r²SCAN predicts that Zr2MnGa [P4/mmm] has a Bader volume averaged over Zr sites of 17.3 Å3, a Bader volume averaged over Mn sites of 19.6 Å3 and a Bader volume averaged over Ga sites of 21.5 Å3.

r²SCAN predicts that orthorhombic CaEuRh2Sn4 [Amm2, orthorhombic] has a Bader volume averaged over Ca sites of 14.3 Å3, a Bader volume averaged over Eu sites of 20.1 Å3, a Bader volume averaged over Rh sites of 22.7 Å3 and a Bader volume averaged over Sn sites of 25.5 Å3.

r²SCAN predicts that monoclinic Rb3CoRh2Se6 [C2/m, monoclinic] has a Bader volume averaged over Rb sites of 26.2 Å3, a Bader volume averaged over Co sites of 11.2 Å3, a Bader volume averaged over Rh sites of 16.6 Å3 and a Bader volume averaged over Se sites of 26.6 Å3.

r²SCAN predicts that tetragonal La8Ir5Pd [I-4, tetragonal] has a Bader volume averaged over La sites of 22.6 Å3, a Bader volume averaged over Ir sites of 31.5 Å3 and a Bader volume averaged over Pd sites of 29.6 Å3.

r²SCAN gives monoclinic Ba2Pd6GaGe [C2/m, monoclinic] a Bader volume averaged over Ba sites of 26.3 Å3, a Bader volume averaged over Pd sites of 22.0 Å3, a Bader volume averaged over Ga sites of 16.2 Å3 and a Bader volume averaged over Ge sites of 17.6 Å3.

r²SCAN gives osarsite (OsAsS) [P21/c] a Bader volume averaged over Os sites of 15.9 Å3, a Bader volume averaged over As sites of 16.9 Å3 and a Bader volume averaged over S sites of 16.4 Å3.

r²SCAN predicts that rhombohedral RaHf(BO3)2 [R-3c, rhombohedral] has a Bader volume averaged over Ra sites of 27.8 Å3, a Bader volume averaged over Hf sites of 9.8 Å3, a Bader volume averaged over B sites of 1.6 Å3 and a Bader volume averaged over O sites of 15.5 Å3.

r²SCAN+rVV10 predicts that K2AgNbS4 [Fddd] has a Bader volume averaged over K sites of 23.4 Å3, a Bader volume averaged over Ag sites of 21.6 Å3, a Bader volume averaged over Nb sites of 14.0 Å3 and a Bader volume averaged over S sites of 34.1 Å3.

r²SCAN gives 2H-AgAlO2 a Bader volume averaged over Ag sites of 16.6 Å3, a Bader volume averaged over Al sites of 3.2 Å3 and a Bader volume averaged over O sites of 12.1 Å3.

r²SCAN predicts that BaIr2PdGa4 [R-3m] has a Bader volume averaged over Ba sites of 28.5 Å3, a Bader volume averaged over Ir sites of 23.7 Å3, a Bader volume averaged over Pd sites of 15.2 Å3 and a Bader volume averaged over Ga sites of 15.2 Å3.

r²SCAN predicts that orthorhombic CuScSnS3 [Pnma, orthorhombic] has a Bader volume averaged over Cu sites of 13.3 Å3, a Bader volume averaged over Sc sites of 10.1 Å3, a Bader volume averaged over Sn sites of 25.0 Å3 and a Bader volume averaged over S sites of 25.8 Å3.

r²SCAN+U predicts that monoclinic MoP4O12 [C2/c, monoclinic] has a Bader volume averaged over Mo sites of 10.7 Å3, a Bader volume averaged over P sites of 2.9 Å3 and a Bader volume averaged over O sites of 16.1 Å3.

r²SCAN+rVV10 gives La9Bi5O5 [P4/n] a Bader volume averaged over La sites of 23.2 Å3, a Bader volume averaged over Bi sites of 47.9 Å3 and a Bader volume averaged over O sites of 14.6 Å3.

r²SCAN gives rhombohedral NiAgSn6 [R-3, rhombohedral] a Bader volume averaged over Ni sites of 15.6 Å3, a Bader volume averaged over Ag sites of 22.7 Å3 and a Bader volume averaged over Sn sites of 25.9 Å3.

r²SCAN predicts that monoclinic Pd2Au3Bi4 [C2/m, monoclinic] has a Bader volume averaged over Pd sites of 17.7 Å3, a Bader volume averaged over Au sites of 22.3 Å3 and a Bader volume averaged over Bi sites of 26.6 Å3.

r²SCAN+U gives SrNiReO6 [C2] a Bader volume averaged over Sr sites of 17.6 Å3, a Bader volume averaged over Ni sites of 7.6 Å3, a Bader volume averaged over Re sites of 8.7 Å3 and a Bader volume averaged over O sites of 14.3 Å3.